Simulation summary

| Formula | Symmetry | System | Theory | Remark | Surface energy [J/m²] |
|---|---|---|---|---|---|
| BaAuGa₂ | Cmcm, No. 63 | (001) facet, 14.4 Å film | HSE06 | doubtful: it includes the strain energy of another functional's geometry | 0.71 |